Na2ZrSe3 in C2/m / HSE06 hybrid DFT / calculated band gap: 2.12 eV
Al2TeS2 in I41md / DD-RSH-CAM with spin-orbit coupling / calculated band gap: 4.01 eV